Simulation summary

Crystal	Space group	System	Method	Remark	Result
SnTe3	P4/nmm	with the lattice vectors of PbTe3	MS2	doubtful	N(E) within ~0.2 eV of E_F 0.484 states/eV per atom
Ni4Co	I4/m	-	DFT-PBEsol	-	N(E) within ~0.2 eV of E_F 1.319 states/eV per atom; spin polarization near the Fermi level -74.78 %; maximum spin magnetic moment on a single atom 1.708 Bohr magnetons
hcp Ru	-	-	DFT-r2SCAN	-	N(E) within ~0.2 eV of E_F 0.786 states/eV per atom; mean carrier speed at the Fermi energy 6.678 10⁵ m/s
PdIrGe2Si2	R-3m	-	optB88-vdW	-	N(E) within ~0.2 eV of E_F 0.260 states/eV per atom
Fe2Pt5Ni3	C2/m	+2% uniaxial strain along [010]	BEEF-vdW	-	N(E) within ~0.2 eV of E_F 0.962 states/eV per atom; spin polarization near the Fermi level -47.63 %; maximum spin magnetic moment on a single atom 2.967 Bohr magnetons
VNb2TiN4	P3m1	-	DFT-PBEsol	doubtful: the average over energy may be far from the value at the Fermi level itself, and can even change the other way	N(E) within ~0.2 eV of E_F 0.500 states/eV per atom
Ir4NiCu5	P3m1	-	DFT-HSE06	-	N(E) within ~0.2 eV of E_F 0.449 states/eV per atom; spin polarization near the Fermi level -13.65 %; maximum spin magnetic moment on a single atom 1.127 Bohr magnetons
Pt3YGe	P4mm	-	rev-vdW-DF2	-	N(E) within ~0.2 eV of E_F 0.392 states/eV per atom; Hill shear modulus 48.09 GPa; isotropic Young's modulus in the Voigt–Reuss–Hill (VRH) scheme 128.1 GPa; elastic stiffness coefficient c11 198.4 GPa; elastic stiffness coefficient c12 101.4 GPa; elastic stiffness coefficient c13 85.40 GPa
SnS3	P4/nmm	-	DFT-PBEsol	doubtful	N(E) within ~0.2 eV of E_F 0.248 states/eV per atom
NbZrSe2Te2	P3m1	-	DFT-HSE06	-	N(E) within ~0.2 eV of E_F 0.463 states/eV per atom
Cu3Ag5	Amm2	-	DFT-PBEsol	-	N(E) within ~0.2 eV of E_F 0.263 states/eV per atom
CuSiP2	I-42d	-	DFT (LDA)	-	N(E) within ~0.2 eV of E_F 0.544 states/eV per atom
Sn3In2Pd3	R-3m	-	DFT (LDA)	-	N(E) within ~0.2 eV of E_F 0.349 states/eV per atom
Ir2RhSc3Ge3	Amm2	-	DFT-r2SCAN	-	N(E) within ~0.2 eV of E_F 0.300 states/eV per atom
Fe2PdMn6	C2/m	-0.8% biaxial strain in the (001) plane	DFT-PBEsol	not the ground state; doubtful	N(E) within ~0.2 eV of E_F 1.208 states/eV per atom; spin polarization near the Fermi level 1.25 %; maximum spin magnetic moment on a single atom 1.910 Bohr magnetons; energy difference ΔE with respect to the unstrained lattice 1.806 meV atom⁻¹; ⟨σ_∥⟩ (tension positive) -3.326 GPa
ZrCaPI	R3m	-	sX-LDA	doubtful: the average over energy may be far from the value at the Fermi level itself, and can even change the other way	N(E) within ~0.2 eV of E_F 0.424 states/eV per atom
RuZrWN2	R3m	-	revTPSS	-	N(E) within ~0.2 eV of E_F 0.441 states/eV per atom
La2Ni3MnSn4	P-4m2	-	DFT-HSE06	not the ground state	N(E) within ~0.2 eV of E_F 0.402 states/eV per atom; spin polarization near the Fermi level -7.14 %; maximum spin magnetic moment on a single atom 4.384 Bohr magnetons
Ni3C	P6322	-	DFT-PBEsol	-	N(E) within ~0.2 eV of E_F 0.644 states/eV per atom; total energy with respect to the R-3c structure 1.71 meV atom⁻¹
Fe2In2SbTe3	Imm2	-	DFT-r2SCAN	-	N(E) within ~0.2 eV of E_F 1.003 states/eV per atom; spin polarization near the Fermi level -50.17 %; maximum spin magnetic moment on a single atom 3.139 Bohr magnetons
NiBiO3	R-3c	-	DFT-PBEsol	-	N(E) within ~0.2 eV of E_F 0.435 states/eV per atom
IrPd3Ge4	C2/m	with the lattice vectors of Co3IrGe4	DFT-HSE06	-	N(E) within ~0.2 eV of E_F 0.249 states/eV per atom
Ga2Co5Fe	I4/mmm	+2% axial strain in the [100] direction	DFT (LDA)	-	N(E) within ~0.2 eV of E_F 1.066 states/eV per atom; spin polarization near the Fermi level -60.01 %; maximum spin magnetic moment on a single atom 2.642 Bohr magnetons
WNb3Ta4	P4/mmm	+0.8% axial strain in the [100] direction	DFT-PBEsol	-	N(E) within ~0.2 eV of E_F 1.225 states/eV per atom; energy difference ΔE with respect to the unstrained lattice 0.655 meV atom⁻¹; σ_uniaxial (tensile > 0) 1.538 GPa